DFT results

LAK on r²SCAN geometries predicts that an O atom (neighbours Ga at 1.98 Å (which has 4 O), Zn at 1.99 Å (4 O), Zn at 2.01 Å (4 O), Zn at 2.01 Å (4 O); 2.51 Å from the defect) at interstitial H (charge -1; as H on metal; nearest metals Zn at 1.7 Å, Ga at 1.8 Å, Zn at 2.2 Å, Zn at 3.0 Å and Zn at 3.1 Å) in amorphous gallium zinc oxide with an atomic Ga:Zn ratio of 1:5 (remark: such values missed their lab check; a learned potential made the glass; usually not the lowest form at this charge) has a C_Q (e²qQ/h) of ¹⁷O of 3.23 MHz and an electric field gradient asymmetry parameter of 0.65.

DFT-r2SCAN gives an O atom (bonded to 3 Ga at 1.84 to 2.10 Å) (the lower in coupling of 2 such) in amorphous Ga2O3 (defect-free, quenched sample 7) (remark: such values missed their lab check; a learned potential made the glass) a C_Q (e²qQ/h) of ¹⁷O of 4.38 MHz and an electric field gradient asymmetry parameter of 0.25.

LAK on r²SCAN geometries gives an O atom (bonded to 1 In and 2 Ga; 2.60 Å from the defect) at an O vacancy with one H 3.7 Å away (charge -1; as H on metal; the missing O was bonded to 1 In, 1 Ga and 2 Zn; the metals nearest to the vacant site are Zn at 1.6 Å, In at 2.0 Å, In at 2.2 Å, Zn at 2.3 Å and Ga at 3.0 Å) in amorphous phase of In-Ga-Zn-O with 4:2:3 cation stoichiometry (remark: such values missed their lab check; a learned potential made the glass; it may ionize in a larger cell; metals trap two of the electrons, and in HSE06 such forms are almost never as stable as charge +1) a C_Q (e²qQ/h) of ¹⁷O of 4.77 MHz.

DFT-r2SCAN predicts that an O atom (bonded to 1 In, 1 Ga and 1 Zn; 3.34 Å from the defect) at an O vacancy (charge +2; the missing O was bonded to 2 In and 2 Zn; nearest metals In at 2.4 Å, In at 2.4 Å, Zn at 2.6 Å, Zn at 3.4 Å and Zn at 3.5 Å) in amorphous phase of In-Ga-Zn-O with 2:1:3 cation stoichiometry (remark: such values missed their lab check; a learned potential made the glass) has a C_Q (e²qQ/h) of ¹⁷O of 3.21 MHz and an electric field gradient asymmetry parameter of 0.48.

LAK on r²SCAN geometries predicts that an O atom (bonded to 2 In, 1 Ga and 1 Zn; 3.74 Å from the defect) at interstitial H (charge +1; as a hydroxyl; nearest metals In at 2.4 Å, In at 2.6 Å, In at 2.7 Å, Ga at 2.8 Å and Ga at 2.8 Å) in amorphous In-Ga-Zn oxide (In:Ga:Zn = 4:1:1) (remark: such values missed their lab check; a learned potential made the glass; includes a lasting rearrangement of the glass) has a C_Q (e²qQ/h) of ¹⁷O of 3.46 MHz.

HSE06 on r²SCAN geometries predicts that an O atom (bonded to 2 In and 2 Ga at 1.90 to 2.20 Å) in amorphous indium gallium oxide with an atomic In:Ga ratio of 1:1 (quenched structure 6, no defects) (remark: such values missed their lab check; a learned potential made the glass; the sign means little, as η is near 1) has a C_Q (e²qQ/h) of ¹⁷O of 1.55 MHz.

DFT-r2SCAN gives an O atom (bonded to 1 In and 3 Zn at 1.96 to 2.21 Å) in amorphous InGaZnO4 cooled from the melt at 3 K/ps (quenched structure 6, no defects) (remark: such values missed their lab check; a learned potential made the glass) a C_Q (e²qQ/h) of ¹⁷O of 3.49 MHz and an electric field gradient asymmetry parameter of 0.42.

LAK on r²SCAN geometries predicts that an O atom (bonded to 3 In; 2.80 Å from the defect) at an O vacancy (charge +2; the missing O was bonded to 4 In; nearest metals In at 2.2 Å, In at 2.4 Å, In at 2.5 Å, In at 2.8 Å and Zn at 3.3 Å) in amorphous phase of In-Ga-Zn-O with 3:1:1 cation stoichiometry (remark: such values missed their lab check; a learned potential made the glass; includes a lasting rearrangement of the glass) has a C_Q (e²qQ/h) of ¹⁷O of 4.28 MHz.

LAK on r²SCAN geometries gives an O atom (bonded to 2 In and 1 Zn; 3.24 Å from the defect) at an O vacancy (charge +2; the missing O was bonded to 2 In and 2 Zn; nearest metals Zn at 1.9 Å, In at 1.9 Å, Zn at 2.0 Å, In at 2.5 Å and Zn at 3.0 Å) in amorphous indium zinc oxide with an atomic In:Zn ratio of 1:2 (remark: such values missed their lab check; a learned potential made the glass) a C_Q (e²qQ/h) of ¹⁷O of 3.62 MHz.

LAK on r²SCAN geometries predicts that an O atom (bonded to 1 Ga and 3 Zn; 2.49 Å from the defect) at interstitial H (charge -1; as H on metal; nearest metals In at 1.8 Å, In at 2.2 Å, Ga at 2.7 Å, Zn at 2.8 Å and Ga at 2.9 Å) in amorphous phase of In-Ga-Zn-O with 2:1:2 cation stoichiometry (remark: such values missed their lab check; a learned potential made the glass; usually not the lowest form at this charge; the sign means little, as η is near 1) has a C_Q (e²qQ/h) of ¹⁷O of 3.19 MHz.

DFT-r2SCAN predicts that an O atom (bonded to 1 In and 2 Ga; 3.23 Å from the defect) at an O vacancy holding two H (charge 0; as two H on metals; the missing O was bonded to 3 Ga; nearest metals Ga at 1.9 Å, Ga at 1.9 Å, Ga at 2.1 Å, Ga at 3.1 Å and Ga at 3.6 Å) in amorphous indium gallium oxide with an atomic In:Ga ratio of 1:5 (remark: such values missed their lab check; a learned potential made the glass) has a C_Q (e²qQ/h) of ¹⁷O of 4.99 MHz and an electric field gradient asymmetry parameter of 0.60.

HSE06 on r²SCAN geometries gives an O atom (bonded to 1 Ga and 2 Zn; 2.73 Å from the defect) at interstitial H (charge -1; as H on metal; nearest metals Ga at 1.6 Å, Zn at 2.0 Å, Ga at 3.1 Å, Zn at 3.1 Å and Zn at 3.2 Å) in amorphous gallium zinc oxide with an atomic Ga:Zn ratio of 5:1 (remark: such values missed their lab check; a learned potential made the glass; usually not the lowest form at this charge; includes a lasting rearrangement of the glass) a C_Q (e²qQ/h) of ¹⁷O of 5.68 MHz.

LAK on r²SCAN geometries gives an O atom (bonded to 1 Ga and 3 Zn; to 1 Ga and 2 Zn without the defect; 3.33 Å from the defect) at an O vacancy holding one H (charge -1; as H on metal; the missing O was bonded to 1 Ga and 2 Zn; nearest metals Zn at 1.5 Å, Ga at 1.6 Å, Zn at 1.9 Å, Ga at 3.2 Å and Zn at 3.2 Å) in amorphous gallium zinc oxide with an atomic Ga:Zn ratio of 1:2 (remark: such values missed their lab check; a learned potential made the glass; metals trap two of the electrons, and in HSE06 such forms are almost never as stable as charge +1) a C_Q (e²qQ/h) of ¹⁷O of 2.83 MHz.

DFT-r2SCAN gives an O atom (bonded to 2 Ga and 1 Zn; 2.54 Å from the defect) at interstitial H (charge -1; as H on metal; nearest metals Ga at 1.7 Å, Ga at 1.9 Å, Ga at 2.8 Å, Ga at 2.9 Å and In at 3.3 Å) in amorphous phase of In-Ga-Zn-O with 3:2:1 cation stoichiometry (remark: such values missed their lab check; a learned potential made the glass; usually not the lowest form at this charge) a C_Q (e²qQ/h) of ¹⁷O of 6.24 MHz and an electric field gradient asymmetry parameter of 0.27.

DFT-r2SCAN predicts that an O atom (bonded to 1 In and 3 Zn at 1.94 to 2.20 Å) in amorphous indium zinc oxide with an atomic In:Zn ratio of 1:3 (quenched structure 5, no defects) (remark: such values missed their lab check; a learned potential made the glass) has a C_Q (e²qQ/h) of ¹⁷O of 2.45 MHz and an electric field gradient asymmetry parameter of 0.69.

DFT-r2SCAN predicts that an O atom (bonded to 2 In, 1 Ga and 1 Zn at 1.88 to 2.26 Å) in amorphous phase of In-Ga-Zn-O with 2:3:1 cation stoichiometry (quenched structure 6, no defects) (remark: such values missed their lab check; a learned potential made the glass) has a C_Q (e²qQ/h) of ¹⁷O of -1.60 MHz and an electric field gradient asymmetry parameter of 0.68.

DFT-r2SCAN predicts that an O atom (bonded to 1 In and 2 Zn at 1.94 to 2.15 Å) in amorphous indium zinc oxide with an atomic In:Zn ratio of 1:5 (quenched structure 5, no defects) (remark: such values missed their lab check; a learned potential made the glass) has a C_Q (e²qQ/h) of ¹⁷O of 2.31 MHz and an electric field gradient asymmetry parameter of 0.82.

LAK on r²SCAN geometries gives an O atom (bonded to 1 Ga and 3 Zn; 3.76 Å from the defect) at interstitial H (charge +1; as a hydroxyl; nearest metals Zn at 2.3 Å, Ga at 2.3 Å, Zn at 2.4 Å, Ga at 2.6 Å and Ga at 2.6 Å) in amorphous Ga-Zn oxide (Ga:Zn = 1:1) (remark: such values missed their lab check; a learned potential made the glass) a C_Q (e²qQ/h) of ¹⁷O of 2.09 MHz.

LAK on r²SCAN geometries predicts that an O atom (bonded to 3 In; 3.56 Å from the defect) at an O vacancy (charge +2; the missing O was bonded to 1 In, 1 Ga and 2 Zn; nearest metals Ga at 2.5 Å, In at 2.6 Å, Zn at 2.6 Å, Zn at 3.4 Å and Ga at 3.5 Å) in amorphous phase of In-Ga-Zn-O with 1:2:1 cation stoichiometry (remark: such values missed their lab check; a learned potential made the glass) has a C_Q (e²qQ/h) of ¹⁷O of 3.42 MHz.

DFT-r2SCAN predicts that an O atom (bonded to 2 In and 1 Ga; 3.24 Å from the defect) at an O vacancy (charge +2; the missing O was bonded to 1 In and 3 Ga; nearest metals Ga at 1.8 Å, Ga at 2.3 Å, In at 2.8 Å, Ga at 3.2 Å and Ga at 3.5 Å) in amorphous indium gallium oxide with an atomic In:Ga ratio of 1:2 (remark: such values missed their lab check; a learned potential made the glass) has a C_Q (e²qQ/h) of ¹⁷O of 6.27 MHz and an electric field gradient asymmetry parameter of 0.40.

DFT-r2SCAN predicts that an O atom (bonded to 2 In and 1 Ga; 3.20 Å from the defect) at interstitial H (charge -1; as a hydroxyl; nearest metals In at 2.6 Å, In at 2.6 Å, In at 2.8 Å, In at 2.9 Å and In at 3.3 Å) in amorphous indium gallium oxide with an atomic In:Ga ratio of 2:1 (remark: such values missed their lab check; a learned potential made the glass; metals trap two of the electrons, and in HSE06 such forms are almost never as stable as charge +1) has a C_Q (e²qQ/h) of ¹⁷O of 5.88 MHz and an electric field gradient asymmetry parameter of 0.49.

HSE06 on r²SCAN geometries predicts that an O atom (bonded to 2 Ga and 1 Zn; 2.80 Å from the defect) at an O vacancy holding one H (charge -1; as H on metal; the missing O was bonded to 3 Ga; nearest metals Ga at 1.5 Å, Ga at 2.0 Å, Zn at 2.7 Å, Ga at 2.8 Å and Zn at 3.4 Å) in amorphous gallium zinc oxide with an atomic Ga:Zn ratio of 2:1 (remark: such values missed their lab check; a learned potential made the glass; metals trap two of the electrons) has a C_Q (e²qQ/h) of ¹⁷O of 5.52 MHz.

LAK on r²SCAN geometries gives an O atom (of a hydroxyl; neighbours In at 2.08 Å (which has 5 O), In at 2.29 Å (6 O), In at 2.44 Å (6 O); H at 0.971 Å; 0.97 Å from the defect) at interstitial H (charge -1; as a hydroxyl; nearest metals In at 2.6 Å, In at 2.7 Å, In at 3.2 Å, In at 3.2 Å and In at 3.4 Å) in amorphous indium zinc oxide with an atomic In:Zn ratio of 1:1 (remark: such values missed their lab check; a learned potential made the glass; it may ionize in a larger cell; metals trap two of the electrons, and in HSE06 such forms are almost never as stable as charge +1) a C_Q (e²qQ/h) of ¹⁷O of -5.97 MHz and an electric field gradient asymmetry parameter of 0.33.

DFT-r2SCAN predicts that an O atom (bonded to 1 In, 1 Ga and 2 Zn; 2.81 Å from the defect) at an O vacancy holding one H (charge -1; as H on metal; the missing O was bonded to 2 In, 1 Ga and 1 Zn; nearest metals Ga at 1.8 Å, In at 2.1 Å, In at 2.2 Å, Zn at 2.2 Å and In at 3.5 Å) in amorphous In-Ga-Zn oxide (In:Ga:Zn = 5:1:3) (remark: such values missed their lab check; a learned potential made the glass; it may ionize in a larger cell; metals trap two of the electrons, and in HSE06 such forms are almost never as stable as charge +1) has a C_Q (e²qQ/h) of ¹⁷O of -3.58 MHz and an electric field gradient asymmetry parameter of 0.21.